Calculated properties

PBE gives InGaAs2 (R-3m) (remark: doubtful) a mean carrier speed at the Fermi energy of 7.461 10⁵ m/s.

PBE predicts that Nb2AlC MAX phase (P63/mmc) has a mean atomic volume of 14.6 Å³ per atom.

HSE06@PBE gives a 2D slab of ordered SnS₁.₈Se₀.₂ a theoretical lowest direct bandgap of 1.936 eV.

PBEsol gives hexagonal ZrN (P6₃/mmc, No. 194) a lowest zone-center optical phonon frequency (negative if imaginary) of 187.2 cm-1.

MACE-MPA-0 (machine-learned potential) gives orthorhombic PbTiO₃ (Amm2, No. 38) (in the unit cell of PbZrO₃) (remark: without LO-TO splitting) a highest optical phonon frequency at Γ of 623 cm-1. Experiment gives unstrained PbTiO3 (tetragonal, P4mm) a highest zone-centre phonon of 794 cm⁻¹ (single crystal, A1(LO3) mode, Raman).

PBE gives monoclinic HfTiCo₃GeSi₃ (Pm, No. 6) a shortest bond length from Hf to its first coordination sphere of 2.672 Å and a longest center-to-vertex distance in the Hf coordination polyhedron of 3.189 Å.

LDA predicts that cubic BaZrO₃ (Pm3̄m, No. 221) has a conduction-band effective mass of 0.47 m0.

PBE gives orthorhombic Na₅LiS₆ (Amm2, No. 38) (under biaxial strain of -2.25% in the (001) plane) a lattice parameter a of 5.197 Å, a b of 12.84 Å, a c of 7.686 Å, a density of 2.036 g/cm^3, an average nearest-neighbor distance of 2.492 Å and a shortest bond length from Li to its first coordination sphere of 2.773 Å.